Simulation summary

Compound	Case	Method	Remark	Result
a-InZnO (In:Zn = 1:2)	Zn atom (bonded to 4 O; 3.66 Å from the defect) at an O vacancy with one H 4.2 Å away (charge -1; as H on metal; the missing O was bonded to 2 In and 2 Zn; the metals nearest to the vacant site are In at 1.6 Å, Zn at 2.0 Å, Zn at 2.5 Å, In at 3.1 Å and Zn at 3.3 Å)	HSE06 on r2SCAN geometries	such values missed their lab check; a learned potential made the glass; it may ionize in a larger cell; metals trap two of the electrons, and in HSE06 such forms are almost never as stable as charge +1; the sign means little, as η is near 1	⁶⁷Zn quadrupolar coupling constant C_Q -22.8 MHz
amorphous multicomponent oxide with In, Ga and Zn cations in a mole ratio of 1:3:6	Zn atom (bonded to 4 O; to 5 O without the defect; 3.68 Å from the defect) at an O vacancy with one H 3.7 Å away (charge -1; as H on metal; the missing O was bonded to 1 Ga and 3 Zn; the metals nearest to the vacant site are Ga at 1.3 Å, Ga at 1.7 Å, Zn at 2.3 Å, Zn at 3.3 Å and Zn at 3.4 Å)	HSE06 on r2SCAN geometries	such values missed their lab check; a learned potential made the glass; metals trap two of the electrons, and in HSE06 such forms are almost never as stable as charge +1	⁶⁷Zn quadrupolar coupling constant C_Q 43.6 MHz
a-InZnO (In:Zn = 1:3)	Zn atom (bonded to 3 O; to 4 O without the defect; 2.20 Å from the defect) at an O vacancy with one H 2.2 Å away (charge -1; as H on metal; the missing O was bonded to 1 In and 3 Zn; the metals nearest to the vacant site are Zn at 1.6 Å, In at 1.9 Å, Zn at 2.1 Å, Zn at 2.2 Å and Zn at 3.2 Å)	HSE06 on r2SCAN geometries	such values missed their lab check; a learned potential made the glass; the structure isn't a minimum in HSE06; it may ionize in a larger cell; metals trap two of the electrons, and in HSE06 such forms are almost never as stable as charge +1	⁶⁷Zn quadrupolar coupling constant C_Q 45.0 MHz
amorphous multicomponent oxide with In, Ga and Zn cations in a mole ratio of 2:1:3	Zn atom (bonded to 5 O; 3.45 Å from the defect) at an O vacancy (charge +2; the missing O was bonded to 2 In and 1 Zn; nearest metals Zn at 2.3 Å, In at 2.3 Å, In at 2.8 Å, In at 3.1 Å and In at 3.2 Å)	r²SCAN	such values missed their lab check; a learned potential made the glass	⁶⁷Zn quadrupolar coupling constant C_Q -8.5 MHz; EFG asymmetry parameter η 0.53
amorphous Ga-Zn oxide (Ga:Zn = 1:5)	Zn atom (bonded to 4 O at 1.96 to 2.09 Å), defect-free, quenched sample 7	r²SCAN	such values missed their lab check; a learned potential made the glass	⁶⁷Zn quadrupolar coupling constant C_Q 18.4 MHz; EFG asymmetry parameter η 0.15
a-InZnO (In:Zn = 1:5)	Zn atom (bonded to 4 O; 3.40 Å from the defect) at interstitial H (charge -1; as a hydroxyl; nearest metals Zn at 2.4 Å, Zn at 2.4 Å, Zn at 2.7 Å, Zn at 2.7 Å and Zn at 3.0 Å)	r²SCAN	such values missed their lab check; a learned potential made the glass; it may ionize in a larger cell; metals trap two of the electrons, and in HSE06 such forms are almost never as stable as charge +1; includes a lasting rearrangement of the glass	⁶⁷Zn quadrupolar coupling constant C_Q -12.2 MHz; EFG asymmetry parameter η 0.28
a-GaZnO (Ga:Zn = 1:2)	Zn atom (bonded to 4 O at 1.90 to 2.06 Å), non-defective cell, melt-quench realization 5	HSE06 on r2SCAN geometries	such values missed their lab check; a learned potential made the glass	⁶⁷Zn quadrupolar coupling constant C_Q 17.7 MHz
a-GaZnO (Ga:Zn = 1:1)	Zn atom (bonded to 4 O; 3.27 Å from the defect) at interstitial H (charge -1; as H on metal; nearest metals Zn at 1.6 Å, Zn at 1.8 Å, Ga at 2.9 Å, Zn at 3.2 Å and Zn at 3.3 Å)	LAK on r2SCAN geometries	such values missed their lab check; a learned potential made the glass; usually not the lowest form at this charge	⁶⁷Zn quadrupolar coupling constant C_Q 42.6 MHz
amorphous In-Ga-Zn oxide (In:Ga:Zn = 3:2:1)	Zn atom (neighbours O at 1.94, 1.99, 2.08 and 2.17 Å; H at 1.85 Å; nearest metal In at 3.08 Å; 1.85 Å from the defect) at interstitial H (charge -1; as H on metal; nearest metals Zn at 1.8 Å, In at 1.9 Å, Ga at 2.6 Å, Ga at 3.0 Å and In at 3.0 Å)	r²SCAN	such values missed their lab check; a learned potential made the glass; usually not the lowest form at this charge; the sign means little, as η is near 1	⁶⁷Zn quadrupolar coupling constant C_Q -19.4 MHz; EFG asymmetry parameter η 0.89